Calculations on C1 N4 Ti5 (I4/m, No. 87) with DFT (r2SCAN) yield a calculated density of 5.32 g/cc, an E_compound − E_competing phases of 1 meV per atom, a crystal binding energy relative to isolated atoms of 6.79 eV per atom and an electronic DOS g(EF) of 0.38 per eV per atom.
Calculations on Cs2 O3 Pb1 (Cmcm, No. 63) with r2SCAN+rVV10 yield a calculated density of 6.53 g/cc, an E_compound − E_competing phases of -70 meV per atom and a crystal binding energy relative to isolated atoms of 3.63 eV per atom.
Calculations on HfGeO4 (I41/a) with DFT (r2SCAN) yield a calculated density of 8.44 g/cc, an E_compound − E_competing phases of -18 meV per atom and a crystal binding energy relative to isolated atoms of 6.43 eV per atom.
Calculations on C14 Ca5 Fe4 Mg1 O40 (P-1, No. 2) with r2SCAN+U yield a calculated density of 2.79 g/cc and an E_compound − E_competing phases of 13 meV per atom.